Simulation summary

Compound, System, Theory, Remark, Result
Hf solute at the (101̄2)[12̄10] symmetrical tilt grain boundary in hcp Ru, 1 solute atom per 0.69 nm², r2SCAN, not checked against measurements, free-surface segregation energy from a substitutional site in bulk Ru (negative if bound) (solute left where the cleavage finds it) -0.99 eV
Zn at the coincidence boundary between Ru (0001) and TiN (001), "interfacial solute density of one atom per 1.01 nm², 16:11 surface cells in coincidence at 4.3°, TiN side strained by 3.1% and -0.2%", r2SCAN, "not checked against measurements; an idealized interface, with no sites tried inside the TiN", free-surface segregation energy from a substitutional site in bulk Ru (negative if bound) (solute on the TiN fracture surface) 0.67 eV